Sc2Zr2BiAs (I4mm) | DFT (r2SCAN) | Bi 6p PDOS per atom integrated over occupied states 3.8 | Bi 6p-band center vs. E_F (occupied states) -3.41 eV | As 4s PDOS per atom integrated over occupied states 1.6 | As 4s-band center vs. E_F (occupied states) -11.56 eV | As 4p PDOS per atom integrated over occupied states 4.0 | As 4p-band center vs. E_F (occupied states) -3.68 eV
Ni₄Ca₂GeSi (P-3m1) | DFT (r2SCAN) | Ni 3d PDOS per atom integrated over occupied states 9.0 | Ni 3d-band center vs. E_F (occupied states) -1.96 eV | Ge 4s PDOS per atom integrated over occupied states 1.5 | Ge 4s-band center vs. E_F (occupied states) -9.57 eV | Ge 4p PDOS per atom integrated over occupied states 3.5 | Ge 4p-band center vs. E_F (occupied states) -3.64 eV
Tm5Ru2 (C2/c) | DFT (r2SCAN) | Tm 5d PDOS per atom integrated over occupied states 1.9 | Tm 5d-band center vs. E_F (occupied states) -1.91 eV | Ru 4d PDOS per atom integrated over occupied states 7.6 | Ru 4d-band center vs. E_F (occupied states) -2.12 eV
Au₆TlRb₃Se₅ (P31m) | r2SCAN+rVV10 | Rb 4p PDOS per atom integrated over occupied states 6.0 | occupied Rb 4p band center relative to the valence band maximum -10.78 eV | Tl 6s PDOS per atom integrated over occupied states 1.9 | occupied Tl 6s band center relative to the valence band maximum -4.10 eV | Tl 6p PDOS per atom integrated over occupied states 1.1 | Au 5d PDOS per atom integrated over occupied states 9.6